With PET-OMat-S (machine-learned potential), we obtain for Cr2WTa (P4/mmm) an E_f of 0.0 eV per atom.

With r2SCAN+D3(BJ), we obtain for the (1 0 0) AgKF5 surface (C2/m) (4.2 Å film) a work function Φ of 8.9 eV.

Calculations on a neutral copper self-interstitial (Cu_i) in In2CuAu7Sb2 (C2/m) (24-atom cell, from the pure elements) with PET-MAD-S 1.6 (machine-learned potential) (remark: doubtful: the cells may differ in a second way, such as a distortion that only some of them made, so their differences needn't come from the stated change) yield a defect formation enthalpy ΔH_f of 0.8 eV.

Calculations on the (0 1 0) Zn5Pd6Hf surface (Cmmm) (12.0 Å film) with HSE06 (remark: doubtful: it includes the strain energy of another functional's geometry) yield a γ_surf of 1.4 J m-2.

Calculations on FrZnAs (P-6m2) with r2SCAN yield a calculated maximum bandgap in the neighbourhood of the Fermi energy of 0.418 eV and a calculated highest occupied to lowest unoccupied eigenvalue gap of 0.418 eV.

With r2SCAN, we obtain for the (0 0 1) Zn6Zr5Y surface (Immm) (14.1 Å film) a γ_surf of 1.8 J m-2.

With r2SCAN+rVV10, we obtain for a neutral hafnium monovacancy (V_Hf) in Ni4TiHf2Si4 (Immm) (33-atom cell) a D(E) averaged from about 0.4 eV below to about 0.4 eV above E_F of 0.493 states/eV per atom.

Calculations on BiVLu2O8 (I-4) with PBEsol (remark: doubtful) yield a direction-averaged hole mass m_h (harmonic mean) of 2.550 m0.

Calculations on the (1 1 0) CdMg2N2 surface (I4/mmm) (4.4 Å film) with LDA yield a VBM depth below vacuum of 4.3 eV.

With MACE-MPA-0 (machine-learned potential), we obtain for neutral germanium on the iron site (Ge_Fe) (site 2 of 2) in GaFe6Ge (P-6m2) (24-atom cell, from the pure elements) a defect formation enthalpy ΔH_f of 0.5 eV.

Calculations on Pt substituting for Au (site 3 of 4) in Pd3Au7 (C2/m) (14.3% Pt) with AM05 yield a D(E) averaged from about 0.4 eV below to about 0.4 eV above E_F of 0.656 states/eV per atom.

Calculations on PtVTiSe6 (Cm) with rVV10 yield a mean atomic volume of 22 Å^3/atom.

With HSE06, we obtain for the (11-20) InNiNb4C2 surface (P-6m2) (7.8 Å film) a work function Φ of 3.5 eV.

With HSE06+D3, we obtain for calcium iodide (R-3m) a calculated direct band gap of 5.238 eV.

With SCAN+rVV10, we obtain for a neutral phosphorus monovacancy (V_P) (9-fold site) in PdMnP (P31m) (27-atom cell) a D(E) averaged from about 0.4 eV below to about 0.4 eV above E_F of 0.520 states/eV per atom, a degree of spin polarisation around E_F of -11.10 %, a total magnetization of the cell of 28.86 Bohr magnetons and a largest atomic spin magnetic moment of 3.405 Bohr magnetons.

With r2SCAN, we obtain for the (1 0 0) In4CuPd surface (I422) (6.6 Å film) a work function Φ of 4.2 eV.

With r2SCAN, we obtain for NiCa2C2 (P-3m1) a mean atomic volume of 17 Å^3/atom.

With HSE06, we obtain for a magnesium-for-copper substitution (Mg_Cu) in anti-ReO3 copper(I) nitride (1 in 24) (remark: doubtful: it includes the strain energy of another functional's geometry) a ΔE_sub of -0.1 eV.

With HSE06, we obtain for the (1 1 0) Sn2GaAu2 surface (Cmc21) (8.1 Å film) a calculated energy band gap of 0.0 eV.

Calculations on a sheet of ordered Hf0.5Zr0.5SSe (Cm) (2 layers) with sX-LDA yield a calculated energy band gap of 1.0 eV.

Calculations on a tin-for-bismuth substitution (Sn_Bi) (site 2 of 2) in ZrBi2SrO6 (R3) (1 in 8) with PBEsol yield a calculated maximum bandgap in the neighbourhood of the Fermi energy of 1.521 eV and a calculated highest occupied to lowest unoccupied eigenvalue gap of 0.241 eV.

Calculations on ordered Hf0.5Zr0.5TiAs (Cmcm) with OFR2 yield an E_f of -1.0 eV per atom.

With MACE-MPA-0 (machine-learned potential), we obtain for a cobalt-for-copper substitution (Co_Cu) (site 2 of 3) in Cu7Ag (Fmmm) (1 in 28) a ΔE_sub of 0.7 eV.

With r2SCAN, we obtain for La2NTe (Cccm) a D(E) averaged from about 0.4 eV below to about 0.4 eV above E_F of 0.511 states/eV per atom.